Calculated properties

Compound  Case  Theory  Remark  Result
am-HfO$_{2}$ with 6.7 F per nm² of surface  ligand transfer F* + AlCl(CH3)2 → CH3* + AlFCl(CH3), which hands CH3 to a top Hf atom (originally bonded to 5 F and 1 O), 1.19 nm² cell  r2SCAN+rVV10  this method missed its lab check on barriers; a more strongly bound state lies off this path; one patch of a glass that a learned potential made; the barrier may be largely the molecule's release from another site; the surface is metastable, as it has a lower form  overall barrier (largest rise from any state to a later one, desorption included) 2.31 eV
outward diffusion of N at the Si-terminated C49-TiSi$_{2}$(021) surface  axes a < c < b, the most weakly bound atom of an adsorbed layer of 9.8 N atoms/nm² (8 per cell), with the others left on the surface, from its most stable site up to 2.37 Å deep to that on the surface  rev-vdW-DF2  not checked against measurements; the real surface would probably be partly covered by its own adatoms; the layer reconstructs the surface, and other reconstructions may be lower; a whole plane shifted sideways, so it may depend on the slab's size; a lower route may have been missed; the highest saddle may be that of a move along the surface  overall barrier (without zero-point energy) 0.57 eV
α-quartz SiO$_{2}$(10$\bar{1}$0) with 7.6 × 10¹⁴ vicinal silanols cm⁻²  etch step (*O)SiF3 + HF(g) + NH3(g) → *OH + NH3(g) + SiF4(g) (HF breaking the last Si-O back bond, with NH3 as the proton's relay; once the site has reacted with 2 HF), 1.31 nm² cell  HSE06-D3(BJ)//r2SCAN+rVV10 with a ωB97M-V cluster correction  r2SCAN+rVV10 missed its lab check on barriers; a better way to the gas may need less; a higher saddle may lie on the way; a proton is already shared or passed in the adsorbed state  overall barrier (largest rise from any state to a later one, desorption included) 1.57 eV
α-Al$_{2}$O$_{3}$(0001) hydroxylated to 5.1 terminal OH/nm² and 5.1 bridging OH/nm²  reaction O-H* + GaMe3 → O-GaMe2* + CH4 (first ligand exchange), 1.37 nm² cell  HSE06-D3(BJ)//r2SCAN+rVV10  r2SCAN+rVV10 missed its lab check on barriers; includes a rearrangement after desorption  overall barrier (largest rise from any state to a later one, desorption included) 0.80 eV